Simulation summary

DFT-PBEsol predicts that W2TaB4 (010) in #71 (8.0 Å film) has a surface energy of 3.73 J/m2.
vdW-DF3-opt1 gives substitutional arsenic on the silicon site in monoclinic Pt3Si (1 in 8) (remark: doubtful: it includes the strain energy of another functional's geometry) a ΔE_sub of 1.91 eV.
DFT-r2SCAN predicts that a neutral vacancy on the magnesium sublattice (next to 1 S and 3 Se) in Zn4Mg3S2Se5 in #160 (42-atom cell) has an average outward displacement of the defect's nearest neighbors of -0.092 Å and a greatest distance moved by any host atom of 0.133 Å.
B3LYP gives substitutional iodine on the bromine site (4-fold site) in Cu2RbBr3 in #63 (1 in 12) a theoretical width of the largest electronic gap close to EF of 3.470 eV and a theoretical energy gap between occupied and unoccupied states of 3.470 eV.
DFT-HSE06 predicts that a (100) film of CoSn2 (about 13 Å thick, with Zr for the outermost Sn) has a theoretical energy band gap of 0.00 eV.
DFT-r2SCAN gives Zn substituting for Ta in Ta2Si in I4/mcm (1 in 16) a unit cell dimension a of 6.175 Å, a cell length c of 5.014 Å, a mean distance between the dopant and its 15 nearest neighbours of 3.009 Å and a change in cell volume per atom of -0.482 %.
PET-OMAD-S (machine-learned potential) predicts that CdAl4As2P2S in Pm has an enthalpy of formation of -0.53 eV atom⁻¹.
TPSS gives Pt2K2RbCsTe4 in #5 (remark: doubtful) a hole effective mass (harmonic mean over directions) of 0.900 mₑ.
DFT-PBEsol predicts that substitutional magnesium on the titanium site in Mn4WTi in #216 (1 in 4) has a density of electronic states g(E) within roughly 0.4 eV on either side of the Fermi level of 1.354 states/eV per atom.
PBEsol+DMFT predicts that the (100) surface of TaFe2Pt in I-4m2 (3.7 Å film) has a maximum PM-phase persistent d-shell moment of 2.215 μ_B and a largest instantaneous d-shell moment m_inst of 2.547 μ_B.
PBEsol+D3(BJ) predicts that ZnSr2PAs (100) in #11 (7.0 Å film) has an ionization potential of 2.68 eV.
DFT-r2SCAN gives substitutional zinc on the copper site in Cu2O3 in #43 (1 in 12) a theoretical width of the largest electronic gap close to EF of 0.293 eV and a theoretical energy gap between occupied and unoccupied states of 0.293 eV.
mBJ gives NiPtSr2O6 in #148 a theoretical width of the largest electronic gap close to EF of 0.296 eV and a theoretical energy gap between occupied and unoccupied states of 0.296 eV.
rVV10 predicts that substitutional tungsten on the tantalum site in Ta2CSb2 in #166 (1 in 14) has a density of electronic states g(E) within roughly 0.4 eV on either side of the Fermi level of 0.467 states/eV per atom.
DFT-PBEsol gives BiBO3 (100) in #14 (12.4 Å film) a theoretical energy band gap of 3.48 eV.
DFT-r2SCAN gives a (11-20) surface slab of PbMg2S3 (about 8 Å thick (on the ordered crystal's own axes)) an ionization potential of 5.10 eV.
DFT-HSE06 predicts that a (11-20) surface slab of AlInSc4 (about 7 Å thick, with Cd for the outermost Al) has a theoretical energy band gap of 0.00 eV.
DFT-HSE06 predicts that RbScO2 in I-42d has a theoretical width of the largest electronic gap close to EF of 5.050 eV and a theoretical energy gap between occupied and unoccupied states of 5.050 eV.
DFT-PBEsol gives substitutional zinc on the gallium site (5-fold site) in SnGa3Cu4La2 in #21 (1 in 9) a density of electronic states g(E) within roughly 0.4 eV on either side of the Fermi level of 0.554 states/eV per atom.
DFT (LDA) gives a neutral Mg vacancy (next to 12 Mg) in Mg3Zr in P4/mmm (48-atom cell) a density of electronic states g(E) within roughly 0.4 eV on either side of the Fermi level of 0.680 states/eV per atom.
PET-MAD-S 1.6 (machine-learned potential) gives Sc4ZrN5 in Immm a volume of 11.4 Å³/atom.
DFT-PBEsol predicts that the (100) surface of Cs2CdGeTe4 in I-42m (18.0 Å film) has an ionization potential of 5.04 eV.
DFT-r2SCAN gives a neutral S vacancy (site 1 of 4) in KYGeS4 in P21 (28-atom cell) a greatest distance moved by any host atom of 0.544 Å.
DFT-r2SCAN predicts that a neutral vacancy on the potassium sublattice in Cr2SrK2O8 in #166 (26-atom cell) has an average outward displacement of the defect's nearest neighbors of 0.024 Å and a greatest distance moved by any host atom of 0.099 Å.
PBEsol+DMFT gives Pd2Co (001) in #71 (12.1 Å film) a maximum PM-phase persistent d-shell moment of 1.906 μ_B and a largest instantaneous d-shell moment m_inst of 2.013 μ_B.
r²SCAN+SOC predicts that TiNb7Al4C4 in P3m1 has a density of electronic states g(E) within roughly 0.4 eV on either side of the Fermi level of 0.355 states/eV per atom.
HISS predicts that a sheet of AgInP2Se6 in P-31c (4 layers) has a theoretical direct band gap of 2.161 eV and a hole effective mass (harmonic mean over directions) of 0.587 mₑ.
DFT-HSE06 gives substitutional zinc on the gallium site (site 2 of 3) in Ga8NiLa2 in #65 (1 in 24) (remark: doubtful: it includes the strain energy of another functional's geometry) a ΔE_sub of 0.29 eV.
DFT-HSE06 gives a neutral vacancy on the indium sublattice (site 3 of 4) in Al3GaIn4N8 in #6 (32-atom cell, from the pure elements) (remark: doubtful: it includes the strain energy of another functional's geometry) a formation energy E_f of 6.29 eV.
SevenNet-0 (machine-learned potential) gives GaCu2Mn (110) in #225 (8.3 Å film) a surface energy of 1.08 J/m2.
SG4 gives substitutional tungsten on the titanium site in Al4ZnNi2Ti in #12 (1 in 4) a density of electronic states g(E) within roughly 0.4 eV on either side of the Fermi level of 0.347 states/eV per atom.
DFT-PBEsol gives Ag substituting for Li (next to 4 Li and 4 Ni) in Li2NiIn in F-43m (1 in 16) a density of electronic states g(E) within roughly 0.4 eV on either side of the Fermi level of 0.452 states/eV per atom.